As2Ba3In2P2 in Cm, no. 8 by GGA-PBEsol -> mixing energy relative to Ba3In2As4 and Ba3In2P4 in the C2/m structure 3.050 meV atom⁻¹